Computed values

Crystal, System, Method, Remark, Gas-phase electronic part of the Gibbs energy barrier at 25 °C [kJ/mol], Continuum solvation part of the Gibbs energy barrier at 25 °C [kJ/mol], Zero-point part of the Gibbs energy barrier at 25 °C [kJ/mol], Thermal enthalpy part of the Gibbs energy barrier at 25 °C [kJ/mol], Entropic (-TΔS) part of the Gibbs energy barrier at 25 °C [kJ/mol]
the aqueous cleavage of the Si-N bond of Si(NH2)2-NH in the ring Si(NH2)2NH(SiH2NH) (a cluster model of silicon nitride) by H3PO4, "3 further explicit waters, etchant at 1 mol/L, associative path", ωB97M-V/SMD//B3LYP-D4, this method missed its lab check; ωB97M-V's Si-N barriers are far below those from measured etch rates, 14.4, -7.8, 3.2, -1.4, 3.0
aqueous cleavage of the Si-O bond of SiF2-O in the ring SiF2O(SiH2O) (a cluster model of strained SiO2) by water, associative reaction in pure water with 3 more waters included explicitly, ωB97M-V/SMD//B3LYP-D4, "this method missed its lab check; rough, as its top isn't a saddle", -12.0, -4.4, 4.6, 4.2, 33.3
the aqueous cleavage of the Ti-N bond of Ti(NH2)3-NHTi(NH2)3 (a cluster model of a nitrogen-rich nitride of Ti) by OH⁻, "3 further explicit waters, etchant at 1 mol/L, hydrolysis", ωB97M-V/SMD//B3LYP-D4, "this method missed its lab check; the metal has fewer neighbors than in many solids, so may react far more easily than its film; the metal may hold too few waters; ωB97M-V's barriers on metals are below measured ones; forms with a further bridge, which can be much lower, were left out", 24.7, 2.5, -0.1, -3.8, 7.9
aqueous cleavage of the Si-H bond of Si(SiH3)(PH2)(OH)-H (a cluster model of silicon with phosphorus) by F⁻, "3 additional explicit water molecules, 1 M etchant, associative mechanism", ωB97M-V/SMD//B3LYP-D4, "this method missed its lab check; rough, as its top isn't a saddle", -52.1, 76.5, -0.2, -4.2, 63.1
HF₂⁻ attack on a Ga(OH)₂(H₂O)-PH₂ cluster representing GaP with Ga–P bond rupture in aqueous medium, "with 3 extra explicit water molecules and 1 M etchant, route where the new group first attaches to the metal", ωB97M-V/SMD//B3LYP-D4, "this method missed its lab check; the metal has fewer neighbors than in many solids, so may react far more easily than its film; the metal may hold too few waters; ωB97M-V's barriers on metals are below measured ones", 110.4, -23.2, -11.8, -3.6, 7.8
aqueous Si-Si bond oxidation reaction Si(SiH₃)₂(OH)-SiH₃ + H₂O₂ (cluster model of silicon), "2 more waters included explicitly, 1 mol dm⁻³ etchant, oxidation proceeds stepwise", ωB97M-V/SMD//B3LYP-D4, this method missed its lab check, 83.4, -27.8, -1.7, -3.1, 57.5
wet-etch step in which aqueous HF₂⁻ breaks the Si-O bond of SiF₂-O in a SiF₂O(SiH₂O)₂ ring model of strained SiO₂, "3 additional explicit water molecules, 1 M etchant, associative mechanism", ωB97M-V/SMD//B3LYP-D4, this method missed its lab check, -84.7, 45.5, 7.3, 2.9, 47.1
OH⁻ attack on a SiH(OH)₂-GeH₃ cluster representing SiGe with Si–Ge bond rupture in aqueous medium, "3 additional explicit water molecules, 1 M etchant, associative mechanism", ωB97M-V/SMD//B3LYP-D4, this method missed its lab check; ωB97M-V's barriers for Ge and SiGe are far above those from measured etch rates, 41.8, 7.1, -3.9, -1.5, 1.7
oxidation of SiH(GeH₃)(SiH₃)-SiH₃ (a cluster analogue of SiGe) at its Si-Si linkage by H₂O₂ in aqueous media, "3 more waters included explicitly, 1 mol dm⁻³ etchant, oxidation proceeds stepwise", ωB97M-V/SMD//B3LYP-D4, this method missed its lab check, 65.2, 10.1, 0.8, -4.2, 62.2
Si–N bond cleavage in the silicon nitride cluster model Si(OH)₃-NH₂ by HF with H₃PO₄ in aqueous solution, "3 additional explicit water molecules, 1 M preassociated etchant, associative pathway", ωB97M-V/SMD//B3LYP-D4, this method missed its lab check; ωB97M-V's Si-N barriers are far below those from measured etch rates, 53.3, -13.1, -12.2, 2.5, -5.9
the aqueous cleavage of the Si-O bond of SiF3-OB(OH)3⁻ (a cluster model of borosilicate glass) by HF with H3O⁺, "3 further explicit waters, etchant at 1 mol/L, its parts already together, associative path", ωB97M-V/SMD//B3LYP-D4, this method missed its lab check, 30.0, -6.6, 0.8, -0.5, 1.9
OH⁻ attack on a ZrF₃-OZr(OH)₃ cluster representing ZrO₂ with Zr–O bond rupture in aqueous medium, "hydrolysis reaction, 3 additional explicit waters, etchant concentration 1 mol/L", ωB97M-V/SMD//B3LYP-D4, "this method missed its lab check; the metal has fewer neighbors than in many solids, so may react far more easily than its film; the metal may hold too few waters; ωB97M-V's barriers on metals are below measured ones; forms with a further bridge, which can be much lower, were left out", 36.0, 27.1, -3.2, -2.4, 4.9
H₃PO₄-assisted Si-N hydrolysis step in aqueous etching of SiCN (modeled by the Si(OH)₃-N(CH₃)₂ cluster), "3 additional explicit water molecules, 1 M etchant, associative mechanism", ωB97M-V/SMD//B3LYP-D4, this method missed its lab check; ωB97M-V's Si-N barriers are far below those from measured etch rates, 83.4, -44.2, -6.6, -1.7, 1.8
the aqueous cleavage of the Si-O bond of Si(CH3)3-OSiH3 (a cluster model of a low-k organosilicate) by H2PO4⁻, "3 further explicit waters, etchant at 1 mol/L, direct path with no adduct", ωB97M-V/SMD//B3LYP-D4, this method missed its lab check, -27.5, 82.1, 5.2, -0.6, 55.9
F⁻-promoted Si–O bond hydrolysis of the SiO₂ cluster model SiF₃-OSi(OH)₃ in water, "3 additional explicit water molecules, 1 M etchant, associative mechanism", ωB97M-V/SMD//B3LYP-D4, this method missed its lab check, 61.3, 15.0, -3.8, -2.6, 5.2
OH⁻ attack on a GeH(GeH₃)(SiH₃)-SiH₃ cluster representing SiGe with Ge–Si bond rupture in aqueous medium, "adduct-free direct pathway, 1 M etchant, 3 added explicit waters", ωB97M-V/SMD//B3LYP-D4, this method missed its lab check; ωB97M-V's barriers for Ge and SiGe are far above those from measured etch rates, 11.8, 63.4, -3.3, -1.3, 56.1
Si–N bond cleavage by aqueous H₂PO₄⁻ in the silicon nitride cluster model Si(NH₂)₂F-NHSiH₃, "3 additional explicit water molecules, 1 M etchant, associative mechanism", ωB97M-V/SMD//B3LYP-D4, "this method missed its lab check; probably overstates the barrier, as another protonated group would leave first; rough, as its top isn't a saddle; ωB97M-V's Si-N barriers are far below those from measured etch rates", 172.5, -103.9, -12.7, 3.2, -9.7
the aqueous cleavage of the Ge-Ge bond of GeHF2-GeH3 (a cluster model of germanium) by HF, "3 further explicit waters, etchant at 1 mol/L, associative path", ωB97M-V/SMD//B3LYP-D4, this method missed its lab check; the vibrations don't confirm a saddle; ωB97M-V's barriers for Ge and SiGe are far above those from measured etch rates, 131.0, -11.8, -3.3, 3.4, 42.0
splitting of Al(OH)F(H₂O)-OAl(OH)₂(H₂O) (Al₂O₃ model cluster) at the Al–O bond by H₂O₂ (its O–O bond remaining unbroken) under aqueous conditions, "with 3 extra explicit water molecules and 1 M etchant, route where the new group first attaches to the metal", ωB97M-V/SMD//B3LYP-D4, "this method missed its lab check; the metal has fewer neighbors than in many solids, so may react far more easily than its film; the metal may hold too few waters; ωB97M-V's barriers on metals are below measured ones; forms with a further bridge, which can be much lower, were left out", 101.6, -55.0, -3.2, -2.6, 5.0
the aqueous cleavage of the Si-O bond of Si(OSiH3)2(SiH3)-OSiH3 (a cluster model of silicon's native oxide) by F⁻, "3 further explicit waters, etchant at 1 mol/L, associative path", ωB97M-V/SMD//B3LYP-D4, this method missed its lab check, -92.7, 76.9, 14.9, -6.9, 76.3
aqueous reaction of water with the InP model cluster In(OH)₂(H₂O)-PH₂ that breaks the In–P bond, "hydrolysis in pure water, 3 additional explicit water molecules", ωB97M-V/SMD//B3LYP-D4, "this method missed its lab check; rough, as its top isn't a saddle; the metal has fewer neighbors than in many solids, so may react far more easily than its film; the metal may hold too few waters; ωB97M-V's barriers on metals are below measured ones", 183.4, -52.2, -20.1, 7.1, -19.6
"aqueous cleavage of the Si-O bond of Si(OH)-O at a corner of the cage Si4O6, whose other corners bear H (a cluster model of SiO2) by water", associative reaction in pure water with 3 more waters included explicitly, ωB97M-V/SMD//B3LYP-D4, this method missed its lab check, 14.9, -6.8, 6.4, -2.6, 50.7
"aqueous cleavage of the Zn-O bond of Zn(OH)(H2O)2-OZn(OH)(H2O)2 (a cluster model of an oxide of In, Ga, Zn or Sn, such as IGZO or ITO) by oxalic acid", "with 3 extra explicit water molecules and 1 M etchant, route where the new group first attaches to the metal", ωB97M-V/SMD//B3LYP-D4, "this method missed its lab check; the metal has fewer neighbors than in many solids, so may react far more easily than its film; the metal may hold too few waters; ωB97M-V's barriers on metals are below measured ones; forms with a further bridge, which can be much lower, were left out", 18.5, 17.4, -6.0, -1.4, 0.5
NH₃-induced Si–F bond rupture in SiF₃-F in aqueous media, "3 additional explicit water molecules, 1 M etchant, associative mechanism", ωB97M-V/SMD//B3LYP-D4, this method missed its lab check, 60.3, 13.0, -3.3, -5.2, 10.9